DFT results

Q: What does r2SCAN+rVV10 give for BaY2Se4 (Pnma)?
A: The Pugh's ductility index (B/G) is 1.88, the compressional wave velocity is 4.31 km s⁻¹, the transverse speed of sound is 2.40 km s⁻¹, the mean sound speed is 2.67 km s⁻¹, the Debye temperature θD is 260 K and the amorphous limit of the lattice thermal conductivity is 0.54 W/(m K).

Q: What does r2SCAN give for monoclinic indium gallium fluoride In2GaF8 (C2/m) (remark: metallic, and in good metals electrons carry most of the heat)?
A: The Pugh's ductility index (B/G) is 3.07, the compressional wave velocity is 5.28 km s⁻¹, the transverse speed of sound is 2.51 km s⁻¹, the mean sound speed is 2.83 km s⁻¹, the Debye temperature θD is 363 K and the amorphous limit of the lattice thermal conductivity is 1.1 W/(m K).

Task: estimate the r2SCAN result for hexagonal lanthanum iron indium sulfide La3FeInS7 (P6_3).
Answer: Pugh's ductility index (B/G) 2.21, compressional wave velocity 4.33 km s⁻¹, transverse speed of sound 2.30 km s⁻¹, mean sound speed 2.57 km s⁻¹, Debye temperature θD 266 K and amorphous limit of the lattice thermal conductivity 0.60 W/(m K)

Q: What does r2SCAN give for tetragonal Mg-Ag-Ga compound Mg3Ag4Ga (I4/mmm) (remark: metallic, and in good metals electrons carry most of the heat)?
A: The Pugh's ductility index (B/G) is 2.54, the compressional wave velocity is 4.15 km s⁻¹, the transverse speed of sound is 2.11 km s⁻¹, the mean sound speed is 2.36 km s⁻¹, the Debye temperature θD is 271 K and the amorphous limit of the lattice thermal conductivity is 0.69 W/(m K).

Task: estimate the r2SCAN result for tetragonal manganese nickel silicide MnNi12Si3 (P4/mmm) (remark: metallic, and in good metals electrons carry most of the heat).
Answer: Pugh's ductility index (B/G) 2.00, compressional wave velocity 6.71 km s⁻¹, transverse speed of sound 3.67 km s⁻¹, mean sound speed 4.10 km s⁻¹, Debye temperature θD 555 K and amorphous limit of the lattice thermal conductivity 1.6 W/(m K)

Task: estimate the r2SCAN+rVV10 result for triclinic C8H8ClN3S (P-1).
Answer: Pugh's ductility index (B/G) 2.17, compressional wave velocity 3.90 km s⁻¹, transverse speed of sound 2.08 km s⁻¹, mean sound speed 2.33 km s⁻¹, Debye temperature θD 314 K and amorphous limit of the lattice thermal conductivity 0.92 W/(m K)

Q: What does r2SCAN give for Yb(CH3ON)2(HCO2)3 (C2)?
A: The Pugh's ductility index (B/G) is 2.44, the compressional wave velocity is 4.74 km s⁻¹, the transverse speed of sound is 2.44 km s⁻¹, the mean sound speed is 2.74 km s⁻¹, the Debye temperature θD is 382 K and the amorphous limit of the lattice thermal conductivity is 1.2 W/(m K).

Task: estimate the r2SCAN result for monoclinic titanium aluminum antimonide Ti4AlSb (C2/m) (remark: metallic, and in good metals electrons carry most of the heat).
Answer: Pugh's ductility index (B/G) 1.75, compressional wave velocity 6.32 km s⁻¹, transverse speed of sound 3.60 km s⁻¹, mean sound speed 4.00 km s⁻¹, Debye temperature θD 460 K and amorphous limit of the lattice thermal conductivity 1.1 W/(m K)